Simulation summary

According to HSE06 hybrid DFT, Ag on Zn's site next to N on O's site in wurtzite ZnO (P63mc) (charge +1, spin 1/2, about Cs symmetry) (remark: this charge is never the stable one; the ground state is unsure) has a N↑ − N↓ summed over all Ag atoms of -0.04 electrons, a N↑ − N↓ summed over all N atoms of 0.96 electrons, a N↑ − N↓ summed over all O atoms of 0.27 electrons and a N↑ − N↓ summed over all Zn atoms of -0.19 electrons.